[DFT (PBEsol)] TaW4 in I4/mmm, no. 139 (remark: without LO-TO splitting): highest-frequency Γ mode without LO–TO splitting = 214 1/cm
[r²SCAN+D3(BJ)] MgSnBr6 in R-3, no. 148: volume = 28 Å3/atom
[evGW0@r²SCAN] CdGaSbTe in R3m, no. 160, on the lattice of HgGaSbTe: calculated energy gap = 0.8 eV
[DFT (PBEsol)] InAl2B2As5 in R3m, no. 160, +1.12% shear strain between [11-20] and [0001] (remark: without LO-TO splitting): highest-frequency Γ mode without LO–TO splitting = 624 1/cm
[PET-OMat-S (machine-learned potential)] CoCuAl in I4mm, no. 107: second-order elastic constant C44 = 113.6 GPa, isotropic Poisson ratio (VRH) = 0.306, longitudinal wave velocity of the polycrystalline aggregate = 5.917 km s⁻¹, S-wave velocity of the polycrystalline material = 3.127 km s⁻¹, Debye temperature from elastic constants = 455.3 K
[rev-vdW-DF2] Y2HfAs3 in P-3m1, no. 164: D(E) averaged from about 0.2 eV below to about 0.2 eV above EF = 0.285 states/eV per atom
[DFT (PBEsol)] IrB in P6_3/mmc, no. 194: lowest zone-centre optic mode frequency (negative when imaginary) = 163.1 1/cm
[PBEsol+DMFT] TiMo2 in Fd-3m, no. 227: calculated energy gap = 0.0 eV